DFT results

| crystal | space group | functional | remark | computed E_gap [eV] |
|---|---|---|---|---|
| CuO2F | C2221 | HSE06+D3(BJ) | doubtful | 0.44 |
| MgCdScN | No. 10 | HSE06 | - | 0.00 |